Simulation summary

According to r2SCAN meta-GGA, SnGeSi22 [P1] (remark: doubtful: it includes the strain energy of another functional's geometry) has an energy relative to the composition-weighted average of GeSi11 and SnSi11 in their Cm forms of 0.806 meV atom⁻¹.